| formula | case | functional | remark | ⁷¹Ga NMR quadrupolar coupling parameter C_Q [MHz] | asymmetry parameter η of the electric field gradient tensor |
|---|---|---|---|---|---|
| amorphous InGaZnO4 | Ga atom (bonded to 5 O; 3.93 Å from the defect) at an O vacancy (charge 0; the missing O was bonded to 2 In and 1 Ga; nearest metals In at 1.4 Å, Ga at 1.7 Å, In at 2.2 Å, Ga at 3.7 Å and Ga at 3.7 Å) | r2SCAN meta-GGA | such values missed their lab check; a learned potential made the glass | 15.0 | 0.07 |